Task: estimate the PBEsol result for a neutral Ga-on-Mg antisite (12-fold site) in Mg6CuGa2 (space group P-62m) (27-atom cell).
Answer: density of states within about 0.4 eV of the Fermi level 0.385 states/eV per atom

Task: estimate the LDA result for Pu2Pt (space group Pnma).
Answer: density of states within about 0.4 eV of the Fermi level 3.486 states/eV per atom, spin polarisation near the Fermi level 78.92 % and largest spin moment on one atom 4.996 μB